Simulation summary

Compound; Case; Method; Remark; Result
an O vacancy near the interface of monoclinic HfO2(001) on amorphous SiO2; 6.0 Å into the amorphous SiO2 from interface 1, total charge 0, reaction: Si-Si + H2O → Si-OH + H-Si; RPBE; "one path at one site in one model; may include a change elsewhere in the stack; not checked against measurements"; "forward barrier 1.77 eV; reverse barrier 2.28 eV; reaction energy (final less initial state) -0.51 eV"
near-interface V_O in a HfO2/SiO2/Si(110) heterostructure; 1.2 Å into the amorphous SiO2 from interface 1, the upper (110) face of Si against SiO2, total charge 0, reaction: Si-Si + H2 → Si-H + H-Si; RPBE; "one path at one site in one model; not checked against measurements"; "forward barrier 1.32 eV; reverse barrier 2.25 eV; reaction energy (final less initial state) -0.93 eV"
non-defect O atom near the interface of a-InGaZnO4 with an a-Al2O3 overlayer; 2.4 Å into the amorphous InGaZnO4 from interface 1, total charge +1, reaction: O-H → H on another O, sought towards the channel's middle; DFT-r2SCAN; "one path at one site in one model; may include a change elsewhere in the stack; an end point may not be fully relaxed; not checked against measurements"; forward barrier 0.16 eV
missing O atom near the interface of amorphous HfO2 with amorphous InGa3Zn2O8; 6.3 Å into the amorphous InGa3Zn2O8 from interface 2, total charge +1, reaction: H in the O vacancy → the vacancy + H on a nearby anion; HISS; "one path at one site in one model; not checked against measurements"; "forward barrier 1.56 eV; reverse barrier 2.09 eV; reaction energy (final less initial state) -0.53 eV"
an N dangling bond (backed by three Ga) near the interface of Al2O3 on GaN(0001); 1.1 Å into the GaN from interface 2, the N face, (000-1), of GaN against Al2O3, total charge 0, reaction: N-H + H′2 → N-H′ + HH′; HISS; "one path at one site in one model; not checked against measurements"; "forward barrier 2.01 eV; reverse barrier 2.01 eV; reaction energy (final less initial state) 0.00 eV"
•Ge≡Ge3 defect near the GeO2/Ge(001) interface in model 2; 2.3 Å into the Ge from interface 1, total charge 0, reaction: Ge• + H2 → Ge-H + H; RPBE; "one path at one site in one model; the released atom ends up bonded, not free; not checked against measurements"; forward barrier 1.04 eV
an O vacancy near the interface of amorphous Al2O3 on SnO(001); 2.7 Å into the SnO from interface 1, total charge +1, reaction: H in the O vacancy → the vacancy + H on a nearby anion; HISS; "one path at one site in one model; not checked against measurements"; "forward barrier 1.73 eV; reverse barrier 0.68 eV; reaction energy (final less initial state) 1.06 eV"
dangling bond on an As atom back-bonded to one As, one Ga and one In, near the interface between Al2O3 and In0.5Ga0.5As(001) terminated by As; 1.3 Å into the In0.5Ga0.5As from interface 1, the upper As-terminated (001) face of In0.5Ga0.5As against Al2O3, total charge 0, reaction: As-H + H′2 → As-H′ + HH′; HISS; "one path at one site in one model; not checked against measurements"; "forward barrier 2.53 eV; reverse barrier 1.98 eV; reaction energy (final less initial state) 0.55 eV"
S vacancy near the interface between amorphous SiO2 and monolayer MoS2, SiO2 on top; 1.5 Å into the monolayer MoS2 from interface 1, total charge 0, reaction: the S vacancy + H2 → 2 H on its cations; HISS; "one path at one site in one model; a higher saddle may be missing; a lower spin state wasn't relaxed; not checked against measurements"; "forward barrier 0.56 eV; reverse barrier 0.86 eV"
Si dangling bond (backed by two Si and one O) near the interface of SiO2 on Si(001) (model 3); 0.7 Å into the Si from interface 2, total charge +1, reaction: Si-H + H on an anion → bare Si + H2; HISS; "one path at one site in one model; the H2 is bound to the site; the same calculation in HSE06 missed its lab check"; "forward barrier 0.27 eV; reverse barrier 0.08 eV; reaction energy (final less initial state) 0.19 eV"
regular near-interface Si–Si bond in SiO2/Si0.75Ge0.25(001) (Si0.75Ge0.25 pseudomorphic to Si); 1.6 Å into the Si0.75Ge0.25 from interface 1, total charge 0, reaction: Si-Si + HCl → Si-Cl + H-Si; r2SCAN+rVV10; "one path at one site in one model; more than one step, with one saddle converged; not checked against measurements"; "forward barrier 1.37 eV; reverse barrier 0.90 eV"
Si3≡Si• dangling bond near the Al2O3/Si(001) interface; 0.9 Å into the Si from interface 1, the upper (001) face of Si against Al2O3, total charge 0, reaction: Si-H → H in one of that atom's back bonds; DFT-r2SCAN; "one path at one site in one model; the same calculation in HSE06 missed its lab check"; "forward barrier 1.66 eV; reverse barrier 0.71 eV; reaction energy (final less initial state) 0.95 eV"
missing O atom near the interface of SiO2 with 4H-SiC(11-20); 0.0 Å into the amorphous SiO2 from interface 1, total charge 0, reaction: Si-Si + H2O → Si-OH + H-Si; r2SCAN+rVV10; "one path at one site in one model; an end point may not be fully relaxed; may include a change elsewhere in the stack; not checked against measurements"; "forward barrier 1.32 eV; reverse barrier 1.67 eV; reaction energy (final less initial state) -0.35 eV"
regular O atom near the interface of amorphous Al2O3 on ZnO(11-20); 2.1 Å into the amorphous Al2O3 from interface 1, total charge +1, reaction: O-H → H on another O, sought towards the channel's middle; DFT-HSE06; "one path at one site in one model; the bonds that change differ from those named; not checked against measurements"; "forward barrier 1.58 eV; reverse barrier 1.70 eV; reaction energy (final less initial state) -0.13 eV"
threefold-coordinated Si atom bonded to two Si and one O, close to the HfO2/Si(001) interface; 0.4 Å into the Si from interface 1, the upper (001) face of Si against HfO2, total charge 0, reaction: Si• + H2O → Si-OH + H; HISS; "one path at one site in one model; the released atom ends up bonded, not free; an end point may not be fully relaxed; more than one step, with one saddle converged; the path dips below its start; not checked against measurements"; forward barrier 0.69 eV
oxygen vacancy near the interface between a HfO2/SiO2 stack and Si0.5Ge0.5(001) strained to the silicon lattice; 0.3 Å into the Si0.5Ge0.5 from interface 1, the upper (001) face of Si0.5Ge0.5 against SiO2, total charge 0, reaction: Si-Si + H2 → Si-H + H-Si; DFT-HSE06; "one path at one site in one model; not checked against measurements"; "forward barrier 2.42 eV; reverse barrier 1.59 eV; reaction energy (final less initial state) 0.83 eV"
an Al dangling bond (backed by three N) near the interface of Si3N4 on the polar faces of Al0.25Ga0.75N; 0.7 Å into the Al0.25Ga0.75N from interface 1, the metal face, (0001), of Al0.25Ga0.75N against Si3N4, total charge 0, reaction: Al• + H2 → Al-H + H; DFT-r2SCAN; "one path at one site in one model; the H2 is bound to the site; the released atom ends up bonded, not free; not checked against measurements"; "forward barrier 0.50 eV; reverse barrier 1.22 eV; reaction energy (final less initial state) -0.72 eV"
an N dangling bond (backed by three Ga) near the interface of Si3N4 on the polar faces of GaN; 0.8 Å into the GaN from interface 2, the N face, (000-1), of GaN against Si3N4, total charge 0, reaction: N-H + H′2 → N-H′ + HH′; HISS; "one path at one site in one model; an end point may not be fully relaxed; more than one step, with one saddle converged; the path dips below its start; not checked against measurements"; forward barrier 1.06 eV
missing O atom near the interface of amorphous Al2O3 with amorphous InGaZn4O7; 6.4 Å into the amorphous InGaZn4O7 from interface 1, total charge 0, reaction: the O vacancy + H2 → 2 H on its cations; RPBE; "one path at one site in one model; not checked against measurements"; "forward barrier 0.90 eV; reverse barrier 1.05 eV; reaction energy (final less initial state) -0.15 eV"
an As dangling bond (backed by two Ga and one Al) near the interface of Al2O3 on As-terminated GaAs(001); 1.0 Å into the GaAs from interface 2, the lower As-terminated (001) face of GaAs against Al2O3, total charge 0, reaction: among the atoms of As• + HF, a step that breaks As-H and Al-F and forms As-H and Al-F; r2SCAN+rVV10; "one path at one site in one model; a more direct path may be much lower; an end point may not be fully relaxed; more than one step, with one saddle converged; not checked against measurements"; "forward barrier 1.96 eV; reverse barrier 0.84 eV"
missing O atom near the interface of amorphous HfO2 with amorphous In3GaZn2O8; 6.3 Å into the amorphous In3GaZn2O8 from interface 2, total charge 0, reaction: the O vacancy + H2 → 2 H on its cations; DFT-r2SCAN; "one path at one site in one model; may include a change elsewhere in the stack; not checked against measurements"; "forward barrier 0.67 eV; reverse barrier 1.02 eV; reaction energy (final less initial state) -0.35 eV"
oxygen atom at a regular site near the amorphous SiO2/amorphous InGaZnO4 interface, structural model 2; 3.0 Å into the amorphous SiO2 from interface 2, total charge +1, reaction: O-H → H on another O, sought towards the channel's middle; DFT-r2SCAN; "one path at one site in one model; not checked against measurements"; "forward barrier 0.17 eV; reverse barrier 0.11 eV; reaction energy (final less initial state) 0.06 eV"
three-coordinated Si defect (2 × N, 1 × O neighbors) near the interface of Si(001) with Si2N2O; 3.5 Å into the amorphous Si2N2O from interface 1, total charge 0, reaction: Si• + HCl → Si-Cl + H; DFT-HSE06; "one path at one site in one model; an end point may not be fully relaxed; more than one step, with one saddle converged; the path dips below its start; not checked against measurements"; forward barrier 0.31 eV
SiO2 on Si0.5Ge0.5(001) strained to the silicon lattice; Si dangling bond (backed by two Si and one Ge, a model of the Pb1 centre) near the interface, 1.0 Å into the Si0.5Ge0.5 from interface 1, total charge 0, reaction: Si-H → bare Si + H in a nearby bond; DFT-r2SCAN; "one path at one site in one model; the same calculation in HSE06 missed its lab check"; "forward barrier 2.57 eV; reverse barrier 0.65 eV; reaction energy (final less initial state) 1.92 eV"
regular Al-O bond near the interface of Al2O3 on Al0.25Ga0.75N(0001); 1.6 Å into the amorphous Al2O3 from interface 1, the Ga face, (0001), of Al0.25Ga0.75N against Al2O3, total charge 0, reaction: Al-O + H2 → Al-H + H-O; HISS; "one path at one site in one model; not checked against measurements"; "forward barrier 0.34 eV; reverse barrier 0.07 eV; reaction energy (final less initial state) 0.27 eV"
Si DB (back bonds: 2 Ge, 1 Si) near the HfO2/SiO2/Si0.75Ge0.25(001) interface (Si0.75Ge0.25 pseudomorphic to Si); 0.6 Å into the Si0.75Ge0.25 from interface 4, the lower (001) face of Si0.75Ge0.25 against SiO2, total charge 0, reaction: Si• + HF → Si-F + H; DFT-HSE06; "one path at one site in one model; a route with other bond changes is lower; the released atom ends up bonded, not free; not checked against measurements"; "forward barrier 1.71 eV; reverse barrier 1.69 eV"
missing O atom near the interface of amorphous HfO2 with amorphous Al2O3; 1.9 Å into the amorphous HfO2 from interface 1, total charge +2, reaction: H in the O vacancy + H on a nearby anion → the vacancy + H2; HISS; "one path at one site in one model; the reactants have a lower arrangement; not checked against measurements"; "forward barrier 0.84 eV; reaction energy (final less initial state) -1.91 eV"
N dangling bond (backed by three Ga) near the interface of Al2SiO5 on GaN(0001); 1.1 Å into the GaN from interface 2, the N face, (000-1), of GaN against Al2SiO5, total charge 0, reaction: N• + H2 → N-H + H; DFT-r2SCAN; "one path at one site in one model; the start was held apart, and is no minimum; a doubtful saddle; no saddle lies above both ends; the released atom ends up bonded, not free; not checked against measurements"; forward barrier 0.00 eV
N dangling bond (backed by three Ga) near the interface of HfO2 on GaN(0001); 1.1 Å into the GaN from interface 2, the N face, (000-1), of GaN against HfO2, total charge 0, reaction: N• + H2 → N-H + H; DFT-HSE06; "one path at one site in one model; the released atom ends up bonded, not free; may include a change elsewhere in the stack; the start is hardly a minimum; not checked against measurements"; "forward barrier 0.02 eV; reaction energy (final less initial state) -1.36 eV"
N dangling bond (backed by three Ga) near the interface of SiO2 on GaN(1-100); 0.7 Å into the GaN from interface 2, total charge 0, reaction: N• + H2 → N-H + H; r2SCAN+rVV10; "one path at one site in one model; not checked against measurements"; "forward barrier 0.18 eV; reverse barrier 0.53 eV; reaction energy (final less initial state) -0.35 eV"
an O vacancy near the interface of orthorhombic Hf0.5Zr0.5O2(100) on amorphous SiO2; 1.8 Å into the orthorhombic Hf0.5Zr0.5O2 from interface 2, total charge +1, reaction: H in the O vacancy → the vacancy + H on a nearby anion; DFT-r2SCAN; "one path at one site in one model; an end point may not be fully relaxed; the path dips below its start; not checked against measurements"; "forward barrier 2.16 eV; reaction energy (final less initial state) 1.28 eV"
regular O atom near the interface between a-Al2O3 and the bixbyite-structure In2O3(001) beneath it; 1.2 Å into the amorphous Al2O3 from interface 1, total charge +1, reaction: O-H → H on another O, sought towards the channel's middle; DFT-r2SCAN; "one path at one site in one model; not checked against measurements"; forward barrier 1.17 eV